First-principles data

PBEsol on rescaled r2SCAN geometries gives a freestanding 1.24-nm-thick (111)-oriented thin film of cubic copper [Fm$\bar{3}$m] (slab of 6 atomic layers, ordered H adlayer (9 atoms/nm²) on the top surface) (remark: not checked against measurements) a hydrogen adsorption energy ΔE$_{ads}$ per adatom (referenced to ½ H$_{2}$, negative if favorable, without zero-point correction) of -0.37 eV. PBEsol on rescaled r2SCAN geometries predicts that a freestanding 3.07-nm-thick (111)-oriented thin film of cubic cobalt disilicide [Fm$\bar{3}$m] (30 atomic planes, both surfaces ending in Si 0.77 Å above the adjacent Co plane as cut, ordered H overlayer adsorbed on the upper surface at a coverage of 8.2 atoms nm⁻²) (remark: not checked against measurements) has a hydrogen adsorption energy ΔE$_{ads}$ per adatom (referenced to ½ H$_{2}$, negative if favorable, without zero-point correction) of -0.45 eV. PBEsol on rescaled r2SCAN geometries gives a free-standing 1.89 nm thick (111) film of Al3Sc [Pm-3m] (8 atomic layers, with 3.5 H atoms/nm² adsorbed in an ordered layer on the top face) (remark: not checked against measurements) a hydrogen adsorption energy ΔE$_{ads}$ per adatom (referenced to ½ H$_{2}$, negative if favorable, without zero-point correction) of -0.51 eV. RPBE on rescaled r2SCAN geometries gives a freestanding 1.07-nm-thick (111)-oriented thin film of cubic nickel monoaluminide [Pm$\bar{3}$m] (13 atomic layers, Al-terminated on both sides, ordered H adlayer of 7.1 atoms/nm² on the top surface) (remark: not checked against measurements) a hydrogen adsorption energy ΔE$_{ads}$ per adatom (referenced to ½ H$_{2}$, negative if favorable, without zero-point correction) of -0.10 eV. PBEsol on rescaled r2SCAN geometries predicts that a freestanding 1.06-nm-thick (110)-oriented thin film of cubic IrAl [Pm$\bar{3}$m] (slab of 5 atomic layers, ordered H adlayer (7.9 atoms/nm²) on the top surface) (remark: not checked against measurements) has a hydrogen adsorption energy ΔE$_{ads}$ per adatom (referenced to ½ H$_{2}$, negative if favorable, without zero-point correction) of -0.81 eV. PBEsol on rescaled r2SCAN geometries predicts that a free-standing 1.12 nm thick (111) film of RuAl [Pm-3m] (13 atomic layers, both faces Al-terminated, with 6.5 H atoms/nm² adsorbed in an ordered layer on the top face) (remark: not checked against measurements) has a hydrogen adsorption energy ΔE$_{ads}$ per adatom (referenced to ½ H$_{2}$, negative if favorable, without zero-point correction) of -1.00 eV.